DFT results

Compound; Case; Method; Remark; Result
monoclinic ZrO2(010) between TiN(001) electrodes with 5.5 more O per nm²; "Zr atom (bonded to 6 O at 2.04 to 2.21 Å; bonded to the added O; 3.1 Å into the monoclinic ZrO2(010) from the electrode's outer plane) at interstitial O (4.3 Å into the monoclinic ZrO2(010) from the electrode's outer plane) in a stack"; r2SCAN ΔSCF; "atoms' shifts narrowly missed their lab check; one small model of the interface; includes a wider rearrangement of the stack; without the defect, a final state screened by an electron from the metal, up to 1 eV under the poorly screened one; a final state screened by an electron from the metal, up to 1 eV under the poorly screened one"; change in the same atom's Zr 3d binding energy on introducing the defect -0.44 eV
bare hexagonal La2O3(0001) surface; "N atom (bonded to 2 C and Hf, and to La of the surface; one of 3 alike) of intact adsorbed HfCp(NMe2)3, coverage = 0.83/nm2"; r2SCAN+rVV10; -; "min. N-C bond distance 1.45 angstrom; max. N-C bond distance 1.46 angstrom; N–Hf bond length 2.17 angstrom; N(adsorbate)-La(surface) bond distance 2.76 angstrom; z − z(top heavy atom of the adsorbate-free surface) 2.2 angstrom"